Computed values

Within HSE06, the N$_\text{O}$-Nb$_\text{Hf}$ complex in monoclinic HfO$_{2}$ (charge +1, spin 1/2, on the O site with 3 Hf at a mean 2.08 Å, about C1 symmetry, nucleus: Hf with 6 O at 2.04 to 2.24 Å and 1 N at 2.17 Å, 2.17 Å from the atom with the most spin) (remark: hardly checked against measurements for such a metal; this charge is never the stable one; the isotropic part lacks core polarization) is found to have an A$_{iso}$(¹⁷⁷Hf) of -18.0 MHz and a ¹⁷⁷Hf anisotropic hyperfine parameter b (A∥ = a + 2b) of 1.11 MHz.